Computed values

1. rhombohedral Sb1 Te2 Tl1 in R-3m, (0001) facet: r2SCAN E_surf 0.19 J/m²
2. monoclinic Al2 As4 Ca3 in C2/c: r2SCAN density ρ 3.61 g/cm³, decomposition energy ΔE_d (compound minus competing phases) -23 meV per atom, atomization energy per atom 3.92 eV per atom [observed: density = 3.71 g/cm³ (X-ray density, X-ray diffraction)]
3. orthorhombic Cs1 Gd1 S4 Si1 in P212121: r2SCAN+U, at the ground state's structure estimated depth of the Ce³⁺ 5d level below the conduction band edge 0.30 eV
4. Nb3V in Fm-3m: r2SCAN net magnetic moment μ 0.00 Bohr magnetons per atom
5. high-pressure monoclinic NbS3: rev-vdW-DF2 net magnetic moment μ 0.00 Bohr magnetons per atom
6. hexagonal B1 Lu1 Ni4 in P6/mmm, (0001) facet: RPBE E_ads(H) from RPBE -0.71 eV
7. orthorhombic Ca2 O4 Sn1 in Pbca: r2SCAN net magnetic moment μ 0.00 Bohr magnetons per atom
8. monoclinic Mg1 O6 V2 in C2/m, Ti_V: r2SCAN, against HSE06's band edges donor energy level below the bottom of the conduction band 2.90 eV, E_A − E_V 1.46 eV, distance of the deepest charge transition level from the closer band edge 1.46 eV, defect emission peak energy 1.85 eV, classical barrier for nonradiative carrier capture 0.95 eV